Task: estimate the HSE06 (relaxed in HSE06) result for V_O in amorphous In-Ga-Zn-O (In:Ga:Zn = 1:4:1 at. ratio) (independent structural model 8 with 174 atoms) (remark: a learned potential made the glass; not checked against measurements; the RPA puts such levels lower in energy).
Answer: (+2/0) charge transition level below the conduction band minimum, between the most stable site of each charge state 0.13 eV

Q: What does scalar-relativistic LDA give for an isolated pair of neutral Zn and Pt atoms (lowest electronic state found, head-on collision, by centre-of-mass energy) (remark: not checked against measurements)?
A: The distance of closest approach at 300 eV is 0.885 angstrom, the distance of closest approach at 1000 eV is 0.662 angstrom and the distance of closest approach at 3000 eV is 0.4893 angstrom.

Q: What does r2SCAN+rVV10 give for MeOH adsorbed on Ru(0001), with a full layer of H in fcc hollows (molecularly adsorbed at 0.99 per nm²)?
A: The net Bader charge of the adsorbate is 0.01 e and the change in surface work function due to the adsorbate is -0.43 eV.

Task: estimate the HSE06 at r2SCAN's lattice result for a vacancy of In next to interstitial H in bixbyite In2O3 [Ia-3] (charge -2, C1 symmetry, local vibrational mode: the highest of 3, mainly a stretch of O-H) (remark: rough, as the stretch pulls hard on its neighbours).
Answer: harmonic frequency ω 3431 cm-1

Task: estimate the r2SCAN on r2SCAN+rVV10 geometries result for a Ru atom (in O3Ru; bonded to 3 O, and to Si of the surface) of reacted RuO4 (split into O2Ru (on Si) and 2 × O (on Si)) on Si(100)-(2×1) with one OH and one H coadsorbed on each dimer in a non-alternating arrangement along the row (0.85 nm⁻² coverage) (remark: other products may be lower).
Answer: Q_Bader of Ru (ground state) 0.26 e

Task: estimate the RPBE on rescaled rev-vdW-DF2 geometries result for one tungsten atom incorporated on the niobium sublattice of NbSi2 at 1.2 Å below the silicon-terminated (10-12) face (remark: the same calculation in rev-vdW-DF2 missed its lab check on pure metals).
Answer: reaction energy ΔE for host + W(s) → W-substituted host + Nb(s) 0.73 eV and energy of segregation from the corresponding site 4.1 Å deep to this site (negative if favorable) 0.00 eV

Task: estimate the transition-state theory on CCSD(T)//PBE0-D3(BJ) result for the gas-phase reaction AlH3 → AlH + H2 (remark: not checked against measurements).
Answer: log10 of the first-order rate coefficient at the high-pressure limit, in s⁻¹, at 200 °C -15.5, log10 of the first-order rate coefficient at the high-pressure limit, in s⁻¹, at 300 °C -10.3 and log10 of the first-order rate coefficient at the high-pressure limit, in s⁻¹, at 400 °C -6.6

Task: estimate the r2SCAN-D4//ωB97X-D3(BJ) result for the gas-phase ligand exchange IrF6 + BCl3 → IrClF5 + BCl2F (remark: not checked against measurements; strong spin-orbit coupling is left out).
Answer: transition-state enthalpy at 298 K (relative to the separated reactants, quartet path, step 1 of 2) 85.8 kJ/mol